Simulation summary

At the transition-state theory on r2SCAN+rVV10 level, RuO4 adsorbed on bare TiC(100) (1.21 nm² cell) (remark: not checked against measurements; a structure isn't fully relaxed) shows an activation energy for molecular desorption from the Arrhenius equation at 250 °C of 4.32 eV, a log10(A_des / s⁻¹) for molecular desorption at 250 °C of 18.5, a log10(k_des/s⁻¹) for molecular desorption at 150 °C of -33.1, a log10(k_des/s⁻¹) for molecular desorption at 250 °C of -23.2, a log10(k_des/s⁻¹) for molecular desorption at 350 °C of -16.5 and a log10(k_des/s⁻¹) for molecular desorption at 450 °C of -11.7. According to transition-state theory on rev-vdW-DF2//r2SCAN+rVV10, MoF6 adsorbed on a full inhibitor layer of bis(dimethylamino)dimethylsilane (bound by SiMe2(NMe2)2 → SiC6H17N2* + ½ H2; 2.0 per nm²), less one molecule per cell, on bare Mo(110) (1.54 nm² cell) (remark: not checked against measurements; with estimated vibrations) has an activation energy for molecular desorption from the Arrhenius equation at 400 °C of 4.17 eV, a log10(k_des/s⁻¹) for molecular desorption at 250 °C of -23.9, a log10(k_des/s⁻¹) for molecular desorption at 400 °C of -15.0 and a log10(k_des/s⁻¹) for molecular desorption at 550 °C of -9.3. At the transition-state theory on optB88-vdW//r2SCAN+rVV10 level, dicarbonyl(cyclopentadienyl)cobalt adsorbed on a full inhibitor layer of bis(dimethylamino)dimethylsilane (bound by SiMe2(NMe2)2 + H* → SiC4H12N* + C2H7N; 2.1 per nm²), less one molecule per cell, on OH-terminated amorphous SiO2 (4.1 OH nm⁻²) (1.45 nm² supercell) (remark: not checked against measurements; one patch of a glass that a learned potential made; the reference layer relaxed to a lower form; the slab has a lower form; with estimated vibrations) shows an activation energy for molecular desorption from the Arrhenius equation at 250 °C of 0.76 eV, a log10(k_des/s⁻¹) for molecular desorption at 150 °C of 8.1, a log10(k_des/s⁻¹) for molecular desorption at 250 °C of 9.9 and a log10(k_des/s⁻¹) for molecular desorption at 350 °C of 11.0. At the transition-state theory on optB88-vdW//r2SCAN+rVV10 level, tricarbonyl(trimethylenemethane)ruthenium adsorbed on a full inhibitor layer of benzenethiol (bound by PhSH → C6H5S* + ½ H2; 1.9 per nm²) on bare (0001) face of ruthenium (1.57 nm² supercell) (remark: not checked against measurements; with estimated vibrations) shows an activation energy for molecular desorption from the Arrhenius equation at 250 °C of 0.57 eV, a log10(k_des/s⁻¹) for molecular desorption at 150 °C of 10.7, a log10(k_des/s⁻¹) for molecular desorption at 250 °C of 12.0 and a log10(k_des/s⁻¹) for molecular desorption at 350 °C of 12.9. According to transition-state theory on r2SCAN+rVV10, tricarbonyl(2,3-dimethylbutadiene)ruthenium adsorbed on clean NiAl(110) surface (0.92 nm² supercell) (remark: not checked against measurements; the adsorbed molecule has a nearly broken bond) has an activation energy for molecular desorption from the Arrhenius equation at 250 °C of 1.62 eV, a log10(A_des / s⁻¹) for molecular desorption at 250 °C of 19.9, a log10(k_des/s⁻¹) for molecular desorption at 150 °C of 0.6, a log10(k_des/s⁻¹) for molecular desorption at 250 °C of 4.3, a log10(k_des/s⁻¹) for molecular desorption at 350 °C of 6.8 and a log10(k_des/s⁻¹) for molecular desorption at 450 °C of 8.6. At the transition-state theory on optB88-vdW//r2SCAN+rVV10 level, pentakis(dimethylamido)tantalum adsorbed on bare cubic TaN(100), distorted (1.54 nm² cell) (remark: not checked against measurements; its electronic state is in doubt; the adsorbed molecule has a nearly broken bond; the ideal slab's distortion is peculiar to this cell) shows an activation energy for molecular desorption from the Arrhenius equation at 250 °C of 2.37 eV, a log10(k_des/s⁻¹) for molecular desorption at 150 °C of -6.0, a log10(k_des/s⁻¹) for molecular desorption at 250 °C of -0.6, a log10(k_des/s⁻¹) for molecular desorption at 350 °C of 3.0 and a log10(k_des/s⁻¹) for molecular desorption at 450 °C of 5.7. According to transition-state theory on rev-vdW-DF2//r2SCAN+rVV10, bis(ethylcyclopentadienyl)ruthenium adsorbed on a full inhibitor layer of benzaldehyde (bound by benzaldehyde → benzaldehyde*; 2.2 per nm²) on clean TiN(100) surface (1.78 nm² supercell) (remark: not checked against measurements; with estimated vibrations) has an activation energy for molecular desorption from the Arrhenius equation at 250 °C of 0.66 eV, a log10(k_des/s⁻¹) for molecular desorption at 150 °C of 10.3, a log10(k_des/s⁻¹) for molecular desorption at 250 °C of 11.9 and a log10(k_des/s⁻¹) for molecular desorption at 350 °C of 12.9. According to transition-state theory on optB88-vdW//r2SCAN+rVV10, MoO2Cl2 adsorbed on a full inhibitor layer of pyridine (bound by pyridine → C5H4N* + ½ H2; 4.2 per nm²) on bare (111) face of platinum (1.67 nm² supercell) (remark: not checked against measurements; the adsorbed precursor is ionized, so this holds only at about one per cell; with estimated vibrations) has an activation energy for molecular desorption from the Arrhenius equation at 400 °C of 0.90 eV, a log10(k_des/s⁻¹) for molecular desorption at 250 °C of 7.7, a log10(k_des/s⁻¹) for molecular desorption at 400 °C of 9.7 and a log10(k_des/s⁻¹) for molecular desorption at 550 °C of 10.9. At the transition-state theory on HSE06-D3(BJ)//r2SCAN+rVV10 level, H2O adsorbed on a full inhibitor layer of isopropanol (bound by iPrOH + OH* → C3H7O* + H2O; 5.0 per nm²) on OH-terminated amorphous HfO2 (6.7 OH nm⁻²) (1.19 nm² supercell) (remark: r2SCAN+rVV10 missed its lab check on layers' densities and losses; one patch of a glass that a learned potential made) shows an activation energy for molecular desorption from the Arrhenius equation at 250 °C of 0.60 eV, a log10(k_des/s⁻¹) for molecular desorption at 150 °C of 9.4, a log10(k_des/s⁻¹) for molecular desorption at 250 °C of 10.8, a log10(k_des/s⁻¹) for molecular desorption at 350 °C of 11.7 and a log10(k_des/s⁻¹) for molecular desorption at 450 °C of 12.4. At the transition-state theory on r2SCAN+rVV10 level, H2O adsorbed on a full inhibitor layer of isopropanol (bound by iPrOH → C3H7O* + ½ H2; 4.0 per nm²) on bare (110) face of tungsten (1.48 nm² supercell) (remark: this method missed its lab check on layers' densities and losses; includes a rearrangement of the surface) shows an activation energy for molecular desorption from the Arrhenius equation at 250 °C of 0.44 eV, a log10(A_des / s⁻¹) for molecular desorption at 250 °C of 16.3, a log10(k_des/s⁻¹) for molecular desorption at 150 °C of 11.1, a log10(k_des/s⁻¹) for molecular desorption at 250 °C of 12.1 and a log10(k_des/s⁻¹) for molecular desorption at 350 °C of 12.8. According to transition-state theory on ωB97M-V//r2SCAN+rVV10, bis(cyclopentadienyl)ruthenium adsorbed on non-crystalline Si3N4 with areal densities of 4.3 F and 4.3 NH per square nanometre (1.16 nm² supercell) (remark: not checked against measurements; one patch of a glass that a learned potential made; the slab has a lower form) has an activation energy for molecular desorption from the Arrhenius equation at 250 °C of 0.63 eV, a log10(k_des/s⁻¹) for molecular desorption at 150 °C of 8.9, a log10(k_des/s⁻¹) for molecular desorption at 250 °C of 10.3, a log10(k_des/s⁻¹) for molecular desorption at 350 °C of 11.3 and a log10(k_des/s⁻¹) for molecular desorption at 450 °C of 12.0. At the transition-state theory on optB88-vdW//r2SCAN+rVV10 level, bis(ethylcyclopentadienyl)ruthenium adsorbed on a full inhibitor layer of aniline (bound by aniline + OH* → C6H6N* + H2O; 3.8 per nm²), less one molecule per cell, on OH-terminated disordered RuO2 layer on Ru(0001) at 3.8 OH/nm², modelling native ruthenium oxide (1.57 nm² supercell) (remark: not checked against measurements; its electronic state is in doubt; one patch of a glass that a learned potential made; with estimated vibrations) shows an activation energy for molecular desorption from the Arrhenius equation at 250 °C of 1.44 eV, a log10(k_des/s⁻¹) for molecular desorption at 150 °C of 1.1, a log10(k_des/s⁻¹) for molecular desorption at 250 °C of 4.4 and a log10(k_des/s⁻¹) for molecular desorption at 350 °C of 6.6.